Relaxed structures from a DFT study of B on O's site in Zn2SnO4 (P4122)

They can include metastable forms and reference structures, such as a clean host or a free molecule. Learned potentials proposed many of the starting structures, and made any amorphous part.

A periodic cell (BO159Sn40Zn80, charge +5), relaxed in r2SCAN:
280
Lattice="6.133 12.266 -8.6148 6.133 12.266 8.6148 12.266 -6.133 -8.6148" pbc="T T T"
Zn 17.021 6.124 -15.079
O 18.348 7.681 -15.127
O 16.82 3.176 -13.015
O 16.852 6.054 -12.977
O 16.869 9.343 -12.984
Zn 18.386 10.92 -12.97
Sn 15.34 4.689 -12.919
O 13.855 6.072 -12.878
O 13.861 9.337 -12.844
Zn 16.755 7.672 -11.879
O 15.196 4.542 -10.859
Sn 19.745 9.1 -10.944
O 15.193 10.691 -10.859
Sn 13.704 3.057 -10.764
O 12.348 4.562 -10.837
Zn 13.634 6.134 -10.78
Sn 13.689 9.207 -10.775
O 18.493 10.641 -10.762
O 12.321 10.709 -10.843
Zn 19.646 12.291 -10.761
Zn 13.624 -0.005 -10.739
O 12.33 1.56 -10.709
O 15.186 1.563 -10.679
O 12.322 7.706 -10.717
O 15.184 7.71 -10.681
O 18.419 7.66 -10.65
O 21.297 13.819 -10.671
Zn 16.809 4.533 -9.699
Zn 10.777 4.565 -9.669
Zn 10.708 10.726 -9.706
Zn 16.789 10.693 -9.665
O 13.851 2.917 -8.687
O 13.8 6.189 -8.677
O 7.744 9.102 -8.727
O 13.847 9.071 -8.704
O 7.708 12.333 -8.671
O 13.824 12.323 -8.681
O 19.912 12.356 -8.655
O 19.971 15.218 -8.711
Zn 12.267 -4.768 -8.617
O 13.838 0.054 -8.648
Zn 12.285 1.377 -8.594
Sn 15.329 1.425 -8.609
O 16.762 6.141 -8.555
O 10.693 6.194 -8.561
Zn 18.274 7.383 -8.613
Zn 12.26 7.523 -8.617
Sn 9.239 7.594 -8.607
Sn 15.292 7.556 -8.612
O 10.704 12.332 -8.559
O 16.825 12.322 -8.577
Zn 12.27 13.639 -8.625
Sn 15.317 13.697 -8.633
Zn 18.329 13.703 -8.645
Sn 21.399 13.73 -8.623
O 16.819 15.194 -8.554
O 10.737 0.044 -8.545
O 10.717 2.918 -8.521
O 16.855 9.023 -8.542
O 10.695 9.086 -8.529
Zn 13.819 -1.567 -7.558
Zn 7.69 4.584 -7.567
Zn 13.806 4.573 -7.549
Zn 7.712 10.747 -7.526
Zn 13.806 10.713 -7.545
Zn 19.949 16.874 -7.536
Zn 19.895 11.243 -7.106
O 18.367 7.734 -6.591
O 21.643 13.737 -6.589
O 15.484 13.841 -6.564
O 9.359 -4.571 -6.538
Sn 10.849 -3.081 -6.456
Zn 10.89 -0.008 -6.464
O 15.509 1.531 -6.508
O 9.334 1.577 -6.544
O 12.205 1.556 -6.481
Sn 10.831 3.071 -6.453
Zn 10.895 6.14 -6.462
Zn 16.983 6.136 -6.458
O 6.07 7.686 -6.521
O 9.327 7.742 -6.549
O 12.197 7.714 -6.522
O 15.464 7.704 -6.548
Sn 4.688 9.198 -6.452
Sn 10.835 9.22 -6.452
Sn 16.939 9.196 -6.465
Zn 10.901 12.272 -6.465
O 12.217 13.839 -6.5
O 18.358 13.809 -6.541
O 9.355 13.865 -6.547
Sn 10.854 15.326 -6.467
Sn 16.986 15.329 -6.486
Zn 17.04 18.408 -6.471
O 9.373 -1.587 -6.368
O 12.236 -1.58 -6.39
O 15.454 4.546 -6.39
O 9.319 4.558 -6.397
O 12.202 4.569 -6.4
O 6.074 10.675 -6.424
O 9.34 10.72 -6.362
O 12.207 10.717 -6.394
O 15.456 10.68 -6.384
O 18.275 10.725 -6.362
Zn 16.935 12.286 -6.448
O 12.216 16.849 -6.39
O 15.49 16.81 -6.397
O 18.35 16.83 -6.415
O 21.602 16.778 -6.389
Zn 7.711 13.757 -5.461
Zn 7.676 1.579 -5.416
Zn 13.826 1.57 -5.394
Zn 7.727 7.709 -5.355
Zn 13.8 7.71 -5.382
Zn 13.851 13.799 -5.4
Zn 19.964 19.952 -5.397
Zn 19.92 13.846 -5.345
O 4.537 3.207 -4.423
O 10.67 3.224 -4.392
O 16.835 3.302 -4.428
O 10.675 6.093 -4.379
O 16.825 6.104 -4.383
O 16.824 9.331 -4.401
O 10.685 9.362 -4.38
O 16.814 12.206 -4.361
O 10.684 15.506 -4.363
O 16.866 15.45 -4.417
Sn 9.237 16.991 -4.356
Zn 12.402 16.971 -4.386
O 16.865 18.34 -4.378
Zn 6.141 -1.383 -4.31
Sn 9.198 -1.427 -4.309
O 10.714 -0.062 -4.341
O 7.694 -0.044 -4.294
O 7.674 3.217 -4.254
Zn 6.137 4.72 -4.294
Sn 9.18 4.716 -4.327
Sn 15.304 4.75 -4.333
Zn 12.239 4.781 -4.313
O 4.579 6.063 -4.274
O 7.664 6.074 -4.277
O 13.804 6.092 -4.251
Sn 15.323 10.822 -4.306
Zn 6.14 10.862 -4.314
Sn 9.209 10.852 -4.295
Zn 12.269 10.894 -4.305
Zn 18.36 10.891 -4.254
O 10.695 12.241 -4.336
O 19.953 12.197 -4.277
O 7.791 15.487 -4.27
Sn 15.397 16.937 -4.337
Zn 18.425 17.018 -4.323
O 13.905 18.34 -4.265
O 13.867 -0.09 -4.173
O 13.87 3.193 -4.225
O 13.84 9.339 -4.223
O 19.982 9.341 -4.218
O 7.711 9.363 -4.221
O 7.695 12.23 -4.226
O 13.832 12.21 -4.24
O 13.905 15.433 -4.236
O 19.992 15.462 -4.229
O 10.709 18.31 -3.942
Zn 10.666 1.585 -3.255
Zn 16.884 19.966 -3.275
Zn 4.574 1.558 -3.228
Zn 4.58 7.706 -3.175
Zn 10.717 7.697 -3.238
Zn 16.834 7.704 -3.224
Zn 10.783 13.843 -3.244
Zn 16.864 13.821 -3.242
O 15.21 4.528 -2.256
O 9.042 4.56 -2.257
O 12.54 16.848 -2.315
O 15.301 16.771 -2.253
Zn 7.499 0.008 -2.175
Sn 7.56 3.065 -2.164
Sn 13.669 3.1 -2.17
O 2.909 4.55 -2.189
O 6.186 4.559 -2.213
O 12.312 4.592 -2.224
Zn 7.504 6.124 -2.154
Zn 13.638 6.152 -2.154
Sn 7.575 9.19 -2.151
Sn 13.715 9.193 -2.153
O 6.176 10.675 -2.199
O 9.052 10.72 -2.213
O 12.353 10.71 -2.213
O 15.209 10.674 -2.237
O 18.458 10.69 -2.196
Zn 7.467 12.195 -2.16
Zn 13.686 12.247 -2.154
Sn 13.778 15.294 -2.163
Zn 13.979 18.36 -2.173
Sn 13.712 21.465 -2.19
O 2.929 1.579 -2.079
O 6.184 1.569 -2.11
O 9.044 1.578 -2.088
O 12.3 1.592 -2.116
O 6.207 7.698 -2.093
O 9.064 7.718 -2.074
O 12.323 7.713 -2.098
O 15.199 7.695 -2.069
O 18.456 7.676 -2.101
Sn 19.818 9.181 -2.141
O 15.222 13.804 -2.066
O 12.242 19.953 -2.051
O 15.208 19.991 -2.081
O 8.986 13.867 -2.001
O 12.316 13.864 -2.032
Zn 11.293 18.189 -1.992
O 9.012 16.645 -1.88
Zn 4.588 4.565 -1.079
Zn 10.688 4.591 -1.095
Zn 16.837 4.59 -1.096
Zn 10.749 10.627 -1.124
Zn 16.838 10.694 -1.063
B 9.782 16.699 -0.709
O 10.322 17.933 -0.326
O 1.583 2.921 -0.071
O 7.704 2.928 -0.089
O 13.843 6.19 -0.067
O 7.714 9.064 -0.077
O 13.857 9.051 -0.082
O 13.861 15.18 -0.09
O 13.808 18.509 -0.078
Sn 3.079 1.44 -0.014
O 4.58 6.201 0.013
O 7.696 6.199 -0.048
Zn 6.147 7.523 -0.009
Zn 12.276 7.504 -0.004
Sn 9.209 7.559 -0.005
Sn 15.344 7.56 0.001
O 10.798 12.312 0.023
O 13.904 12.286 -0.049
O 7.648 12.351 -0.039
Sn 9.257 13.51 -0.022
Zn 12.404 13.562 0.006
Sn 15.384 13.686 0.003
O 10.047 15.546 0.017
O 4.564 2.938 0.093
O 10.706 6.19 0.052
O 16.834 6.162 0.062
O 4.558 9.038 0.082
O 16.841 9.043 0.091
O 10.692 9.062 0.076
Zn 12.421 19.97 0.1
O 10.717 21.199 0.066
Zn 7.726 4.573 1.053
Zn 7.685 10.651 1.116
Zn 13.863 10.668 1.089
Zn 4.801 6.119 2.026
O 9.292 13.917 1.966
O 12.135 13.928 1.98
O 6.055 7.687 2.14
O 9.349 7.732 2.06
O 12.218 7.71 2.09
Sn 4.697 9.212 2.13
Sn 10.849 9.211 2.139
Sn 10.749 15.407 2.137
O 12.129 16.877 2.104
O 3.269 4.626 2.239
O 6.061 10.721 2.189
O 9.358 10.737 2.208
O 12.227 10.714 2.195
Zn 10.953 12.27 2.188
O 9.321 16.93 2.307
Zn 10.913 18.455 2.346
Zn 7.716 7.683 3.213
Zn 7.65 13.842 3.247
O 10.688 9.358 4.205
O 10.7 12.234 4.218
Sn 9.203 10.846 4.288
Zn 6.133 10.939 4.294
O 7.703 12.221 4.343
O 7.705 9.338 4.374
Sn 9.199 16.971 4.396
Zn 4.452 7.963 5.336
O 6.186 10.669 6.398
O 9.058 10.695 6.356
Zn 7.517 12.256 6.465

A periodic cell (BO159Sn40Zn80, charge +5), relaxed in r2SCAN with forces of up to 0.13 eV/Å left:
280
Lattice="6.133 12.266 -8.6148 6.133 12.266 8.6148 12.266 -6.133 -8.6148" pbc="T T T"
Zn 17.024 6.133 -15.079
O 18.338 7.704 -15.126
Zn 18.435 10.939 -13.144
O 16.833 3.233 -12.978
O 16.885 9.406 -13.028
Sn 15.326 4.709 -12.918
O 13.84 6.092 -12.852
O 16.848 6.095 -12.933
O 19.922 9.382 -12.858
O 13.886 9.329 -12.848
Zn 16.666 7.754 -11.976
O 15.169 4.567 -10.853
O 15.148 10.664 -10.899
Zn 13.656 0.011 -10.761
Sn 13.689 3.059 -10.771
O 12.311 4.557 -10.817
Zn 13.6 6.109 -10.775
Sn 13.652 9.186 -10.795
O 12.321 10.706 -10.82
Zn 19.971 12.417 -10.818
O 12.324 1.561 -10.714
O 15.202 1.591 -10.681
O 12.311 7.691 -10.674
O 15.176 7.718 -10.696
O 18.488 13.788 -10.715
O 21.366 13.895 -10.68
O 18.174 8.387 -10.596
Zn 16.808 4.494 -9.775
Zn 10.695 4.566 -9.689
Zn 10.706 10.702 -9.675
B 18.145 8.935 -9.32
Zn 15.994 10.903 -9.256
O 19.413 9.35 -8.912
O 19.979 12.344 -8.754
O 13.842 0.075 -8.672
O 13.848 2.93 -8.695
O 13.802 6.188 -8.66
O 16.793 6.17 -8.677
Sn 15.302 7.505 -8.663
O 7.716 9.06 -8.691
O 14.032 9.153 -8.727
O 7.717 12.323 -8.66
O 13.941 12.276 -8.681
O 19.972 15.2 -8.681
Zn 12.28 -4.769 -8.623
O 10.711 0.065 -8.581
Zn 12.272 1.379 -8.618
Sn 15.339 1.44 -8.612
O 10.679 6.175 -8.551
Zn 12.224 7.482 -8.608
Sn 9.189 7.557 -8.613
O 16.977 9.136 -8.614
O 10.729 12.326 -8.555
Zn 12.281 13.634 -8.613
Zn 18.41 13.68 -8.609
Sn 15.323 13.796 -8.586
Sn 21.487 13.752 -8.59
O 10.692 2.927 -8.522
O 10.706 9.047 -8.53
O 16.829 12.38 -8.495
O 16.843 15.216 -8.524
Zn 18.479 6.383 -7.85
Zn 13.847 -1.56 -7.608
Zn 7.691 4.578 -7.535
Zn 13.79 4.552 -7.541
Zn 7.684 10.701 -7.546
Zn 13.766 10.72 -7.456
Zn 19.927 10.903 -7.454
Zn 19.968 16.864 -7.516
O 15.501 7.779 -6.621
O 9.357 -4.548 -6.535
Sn 10.835 -3.058 -6.508
O 12.215 -1.557 -6.495
Zn 10.858 0.01 -6.513
O 9.339 1.563 -6.543
O 12.197 1.551 -6.501
O 15.484 1.61 -6.533
Sn 10.825 3.063 -6.451
Zn 10.873 6.119 -6.463
O 6.08 7.715 -6.507
O 9.336 7.706 -6.545
O 12.218 7.705 -6.542
Sn 10.814 9.186 -6.462
Zn 10.883 12.269 -6.465
O 9.343 13.845 -6.541
O 12.212 13.834 -6.511
O 18.357 13.838 -6.519
O 15.474 13.875 -6.524
O 21.611 13.859 -6.531
Sn 10.839 15.338 -6.477
O 9.365 -1.561 -6.394
O 9.328 4.543 -6.375
O 12.205 4.558 -6.393
O 18.32 7.665 -6.407
Sn 4.72 9.22 -6.435
Sn 17.018 9.211 -6.381
O 6.095 10.726 -6.369
O 9.331 10.698 -6.372
O 12.181 10.695 -6.387
O 15.506 10.658 -6.411
O 18.331 10.723 -6.38
Zn 17.009 12.326 -6.395
Sn 16.989 15.354 -6.444
O 12.194 16.846 -6.379
O 15.474 16.825 -6.368
O 18.36 16.84 -6.386
O 21.624 16.843 -6.363
Zn 17.025 18.389 -6.447
O 15.464 4.591 -6.35
Zn 16.679 6.217 -6.2
Zn 7.69 13.756 -5.453
Zn 7.688 1.587 -5.4
Zn 13.819 1.602 -5.416
Zn 7.698 7.68 -5.391
Zn 13.768 7.693 -5.358
Zn 13.831 13.841 -5.371
Zn 19.969 13.852 -5.365
Zn 19.965 19.945 -5.4
O 4.525 3.202 -4.412
O 10.684 3.202 -4.382
O 16.871 3.247 -4.421
O 4.567 6.076 -4.372
O 10.697 6.075 -4.374
O 10.688 9.332 -4.396
O 16.816 9.332 -4.359
O 10.697 12.196 -4.366
O 16.818 12.209 -4.352
O 10.627 15.464 -4.379
O 16.819 15.473 -4.381
Sn 9.234 17.023 -4.375
O 16.833 18.338 -4.352
O 10.709 18.373 -4.357
Zn 6.155 -1.395 -4.3
Sn 9.207 -1.409 -4.342
O 10.756 -0.087 -4.304
O 7.71 -0.045 -4.271
Sn 9.194 4.702 -4.309
Zn 6.13 4.759 -4.32
Zn 12.254 4.769 -4.31
O 7.692 6.073 -4.256
O 13.852 6.065 -4.265
O 16.813 6.054 -4.258
Sn 9.204 10.818 -4.319
Sn 15.325 10.834 -4.304
Zn 6.136 10.901 -4.283
Zn 12.268 10.862 -4.302
O 13.825 12.2 -4.271
O 19.964 12.222 -4.255
Zn 12.282 17.028 -4.303
Sn 15.334 16.965 -4.298
Zn 18.399 17.026 -4.298
O 13.813 -0.072 -4.216
O 7.694 3.209 -4.231
O 13.849 3.178 -4.197
Sn 15.316 4.649 -4.24
O 13.857 9.33 -4.237
O 7.703 9.357 -4.229
O 19.963 9.362 -4.214
Zn 18.394 10.93 -4.245
O 13.82 15.479 -4.211
O 19.977 15.485 -4.22
O 13.832 18.341 -4.24
O 7.716 12.266 -4.14
Zn 10.87 13.797 -3.317
Zn 4.578 1.573 -3.231
Zn 10.709 1.573 -3.223
Zn 4.567 7.689 -3.239
Zn 10.714 7.682 -3.236
Zn 16.847 7.707 -3.159
Zn 16.84 13.839 -3.219
Zn 16.825 19.938 -3.218
Zn 10.756 20.006 -3.235
Sn 7.844 15.236 -2.291
Zn 7.477 0.032 -2.193
Sn 7.556 3.074 -2.162
O 15.19 4.546 -2.197
O 2.929 4.565 -2.232
O 6.176 4.562 -2.22
O 9.052 4.55 -2.238
O 12.312 4.577 -2.22
Zn 7.497 6.113 -2.154
Zn 13.64 6.142 -2.151
Sn 7.58 9.14 -2.179
Sn 13.712 9.19 -2.154
O 9.111 10.628 -2.236
O 6.243 10.718 -2.164
O 12.353 10.7 -2.225
O 15.198 10.681 -2.244
O 18.468 10.704 -2.191
Zn 13.681 12.259 -2.154
O 12.305 16.823 -2.209
O 15.18 16.824 -2.228
O 9.021 16.856 -2.246
O 2.936 1.577 -2.078
O 6.189 1.568 -2.086
O 9.064 1.584 -2.05
Sn 13.675 3.097 -2.121
O 6.181 7.691 -2.102
O 9.07 7.679 -2.071
O 12.327 7.702 -2.106
O 15.189 7.699 -2.067
O 18.483 7.694 -2.098
Sn 19.842 9.205 -2.141
Zn 7.681 12.09 -2.091
O 12.327 13.83 -2.062
O 15.186 13.846 -2.074
Sn 13.706 15.339 -2.142
Zn 13.646 18.402 -2.147
O 12.333 19.971 -2.093
O 15.192 19.977 -2.067
Sn 13.71 21.467 -2.145
O 9.072 13.729 -1.984
Zn 4.573 4.584 -1.079
Zn 10.695 4.587 -1.09
Zn 16.864 4.581 -1.057
Zn 10.778 10.611 -1.081
Zn 16.84 10.713 -1.086
Zn 10.772 16.887 -1.028
O 1.59 2.912 -0.081
O 7.674 2.937 -0.076
O 7.7 6.171 -0.05
O 13.842 6.184 -0.056
O 7.722 9.001 -0.105
O 13.848 9.049 -0.084
O 7.843 12.202 -0.075
O 13.873 12.306 -0.057
O 13.825 15.179 -0.074
O 13.816 18.455 -0.053
Sn 3.084 1.426 -0.012
Zn 6.144 7.487 -0.005
Sn 9.223 7.516 0
Zn 12.28 7.493 0
Sn 15.336 7.556 0.001
Zn 12.348 13.609 0.026
Sn 15.352 13.704 -0.009
Zn 12.277 19.799 0.012
O 4.554 2.931 0.083
O 4.573 6.198 0.073
O 10.722 6.169 0.068
O 16.846 6.197 0.061
O 10.694 9.031 0.102
O 4.561 9.071 0.073
O 16.822 9.052 0.059
O 10.822 12.234 0.084
Sn 9.343 13.524 0.068
O 10.51 15.212 0.063
O 10.69 18.48 0.066
O 10.708 21.348 0.108
Zn 7.691 4.584 1.105
Zn 13.845 10.689 1.059
Zn 7.839 10.401 1.201
Zn 4.799 6.178 2.147
O 9.334 7.724 2.073
O 12.225 7.667 2.1
O 6.098 7.768 2.099
Sn 4.709 9.247 2.121
O 6.078 10.824 2.074
O 9.267 13.86 2.055
O 12.174 13.86 2.072
Sn 10.791 15.356 2.147
O 3.199 4.562 2.22
Sn 10.873 9.163 2.174
O 12.256 10.659 2.23
Zn 11.008 12.233 2.218
O 9.294 16.831 2.23
O 12.174 16.829 2.174
Zn 10.902 18.424 2.169
O 9.409 10.692 2.264
Zn 7.706 7.684 3.259
Zn 7.716 13.835 3.346
O 10.716 9.329 4.242
Sn 9.236 10.825 4.341
Zn 6.146 10.9 4.337
O 10.723 12.213 4.256
Sn 9.196 16.983 4.318
O 7.713 9.362 4.382
O 7.714 12.182 4.365
O 6.202 10.699 6.418
O 9.071 10.687 6.394
Zn 7.525 12.259 6.478

A periodic cell (BO63Sn16Zn32, charge +5), relaxed in r2SCAN with forces of up to 0.22 eV/Å left:
112
Lattice="6.133 6.133 -8.6148 6.133 -6.133 -8.6148 -6.133 6.133 -8.6148" pbc="T T T"
Zn 4.781 6.135 -23.66
O 6.11 4.556 -23.609
O 4.549 3.188 -21.593
O 4.561 6.062 -21.559
O 7.75 3.21 -21.454
Sn 3.077 4.695 -21.48
Zn 6.131 4.787 -21.519
Zn 4.539 7.699 -20.512
Sn 7.556 3.084 -19.368
O 2.877 4.547 -19.435
O 6.208 4.629 -19.393
O 2.925 1.562 -19.291
O 6.191 1.576 -19.319
O 9.065 1.61 -19.316
O 2.951 7.673 -19.255
Zn 4.526 4.361 -18.382
O 7.684 0.148 -17.33
O 1.561 2.876 -17.286
O 7.707 2.961 -17.312
O 1.411 6.074 -17.275
O 1.717 9.036 -17.278
O 10.638 0.033 -17.155
Sn 3.039 1.414 -17.211
Zn 6.125 1.424 -17.215
Sn 9.221 1.506 -17.247
Sn 2.902 7.355 -17.247
O 4.566 0.024 -17.11
O 4.557 2.862 -17.123
O 4.372 5.987 -17.135
Zn 1.5 10.719 -16.19
Zn 1.489 4.467 -16.113
Zn 7.692 4.536 -16.099
O 9.317 1.558 -15.161
O 3.225 7.615 -15.204
O -0.073 1.548 -15.125
O 6.055 1.507 -15.106
O 3.189 1.555 -15.142
Sn -1.448 3.041 -15.054
Sn 4.692 3.029 -15.054
Zn 4.551 5.95 -15.1
Zn -1.379 6.095 -15.058
O -0.048 7.672 -15.147
O 3.229 -1.537 -15.013
Zn 4.632 0.092 -15.024
O -0.088 4.548 -14.981
O 3.152 4.482 -14.972
O 6.024 4.588 -15.031
Sn -1.378 9.193 -15.047
O 9.429 -1.583 -14.913
Zn 7.692 1.541 -13.986
Zn 1.529 1.57 -14.021
Zn 1.455 7.666 -13.915
O 4.556 6.084 -13.052
O 4.623 -2.939 -13.041
O 4.601 -0.103 -12.995
O -1.583 3.203 -12.987
O 4.552 3.189 -12.986
O -1.621 6.077 -12.951
Sn 3.057 -1.42 -12.882
O 1.591 -0.052 -12.895
O 7.648 -0.127 -12.905
O 1.567 3.195 -12.858
Sn 3.056 4.669 -12.903
Zn 6.114 4.718 -12.908
Zn -0.015 4.769 -12.939
O 1.571 6.058 -12.853
O 7.687 -2.925 -12.8
Zn 6.112 -1.414 -12.781
O 7.696 3.167 -12.81
Zn 4.588 1.573 -11.821
Zn 4.579 7.617 -11.805
Zn -1.542 7.695 -11.82
Zn 1.519 0.017 -10.863
O -3.224 4.549 -10.856
O 6.149 -1.608 -10.785
O 2.932 -1.548 -10.838
Zn 7.435 -0.039 -10.792
O 0.075 1.542 -10.801
Sn 1.406 3.064 -10.842
O 2.902 4.529 -10.832
O 6.185 4.525 -10.806
O 0.07 4.581 -10.825
Zn 1.415 6.166 -10.791
O 6.177 -4.603 -10.701
Sn 7.533 -3.094 -10.709
O 6.188 1.547 -10.669
Sn 7.575 3.045 -10.744
O 2.887 1.605 -10.603
Zn -1.578 4.951 -9.968
Zn 4.574 4.568 -9.689
Zn 4.562 -1.586 -9.631
Zn -0.194 0.72 -9.074
O -4.574 6.168 -8.679
Zn 6.109 -4.802 -8.593
Zn 6.049 1.326 -8.621
Sn 3.061 1.4 -8.557
O 1.456 3.107 -8.641
O 4.579 -3.211 -8.508
O 4.512 0.026 -8.521
O 1.522 0.108 -8.549
O 4.487 2.919 -8.502
O -0.906 2.536 -8.26
B 0.283 3.209 -7.949
Zn 1.987 4.95 -7.523
O 0.187 3.959 -6.794
O 3.203 1.612 -6.518
O 3.193 -1.591 -6.367
Sn -1.685 3.039 -6.391
Zn 2.035 1.541 -5.005
Sn 3.046 -1.489 -4.316
O 1.542 -0.104 -4.239
Zn 1.336 -0.031 -2.137
